r2SCAN+rVV10, harmonic run on Cs2SnI6 (No. 225), element: Cs finished: root-mean-square displacement of Cs along one axis at 298 K by r2SCAN with dispersion forces = 0.197 Å